Task: estimate the PET-MAD-S 1.6+D3(BJ) (machine-learned potential) result for trigonal YScAlN3 (space group P3m1).
Answer: G_VRH 129.2 GPa, VRH-averaged elastic modulus E 316.9 GPa, single-crystal elastic constant C11 366.7 GPa, single-crystal elastic constant C12 124.5 GPa, single-crystal elastic constant C13 81.23 GPa and single-crystal elastic constant C33 428.7 GPa

Q: What does PBEsol+SOC give for rock salt InN (space group Fm-3m)?
A: The DOS within ~0.2 eV of EF is 0.081 states/eV per atom.

Q: What does PBE+D3(BJ) give for trigonal HfTe2 (space group P-3m1)?
A: The crystal density is 8.378 g/cm³, the mean nearest-neighbour distance is 2.872 Å, the a-axis length is 3.887 Å, the lattice parameter c is 6.568 Å and the mean distance between the tellurium site and the 3 closest atoms is 2.872 Å.
As measured, it has a = 3.951, c = 6.659 Å (CdI2 type).

Task: estimate the AM05 result for hexagonal LiMg7 (space group P-6m2) (-0.5% biaxial strain in the (0001) plane).
Answer: calculated energy gap 0.00 eV

Q: What does PBEsol+U give for orthorhombic FeAsI (space group Pmn21)?
A: The atomic volume is 19.0 Å3/atom.

Q: What does PBEsol give for a free-standing 2D crystal of Nb2WMoS6Se2 (+1.5% biaxial strain in its plane)?
A: The workfunction is 5.98 eV.

Task: estimate the PBE result for orthorhombic Hf3Cr2Ga6 (space group Pmmn).
Answer: a-axis length 5.323 Å, b-axis lattice constant 8.725 Å and lattice parameter c 7.730 Å

Q: What does PW91 give for NaCrSe2 (space group R-3m) (+1.5% shear strain between [0001] and [1-100])?
A: The largest atomic spin magnetic moment is 3.033 Bohr magnetons, the strain energy Es is 0.373 meV per atom and the tangential stress is 0.376 GPa.
In experiments on unstrained NaCrSe2 (R-3m), the ordered moment is 2.36 μB (for Cr, powder neutron diffraction).

Task: estimate the PBEsol result for hexagonal Ag2CuSn (space group P-6m2) (at 8 GPa).
Answer: DOS within ~0.2 eV of EF 0.313 states/eV per atom

Task: estimate the PBE+D3(BJ) result for Re2SSe3 (space group P-6m2) (on the lattice of W2SSe3).
Answer: magnetic moment per atom 0.00 μB/atom

Q: What does r²SCAN give for trigonal Ca2AsCl (space group P3m1) (remark: doubtful)?
A: The hole effective mass (harmonic mean over directions) is 1.041 m_0.

Q: What does PBE give for cubic perovskite SrNbO3 (-1.2% biaxial strain in the (001) plane)?
A: The calculated energy gap is 0.00 eV.